Calculated properties

| Formula | Symmetry | Functional | Result |
|---|---|---|---|
| RbCaPuCl6 | P-31c | r²SCAN+U | Js 0.19 T |
| CaRuRhSi2 | I-4m2 | DFT (r2SCAN) | size of the Ru NMR quadrupolar coupling CQ 41.2 MHz; highest Ru NQR frequency 12.4 MHz; rhodium electric field gradient (Vzz) 5.57 ×10²¹ V/m²; EFG asymmetry (Rh) 0.00; silicon electric field gradient (Vzz) 2.01 ×10²¹ V/m²; EFG asymmetry (Si) 0.86 |
| Y4Rh3 | R-3m | DFT (r2SCAN) | colour parameter L* 77; color coordinate a* 0.00; CIELAB yellow-blue coordinate b* 13; colour coordinate C* (CIELAB) 13 |
| Li4MgNi3O8 | P2/c | r²SCAN+U | Js 0.17 T |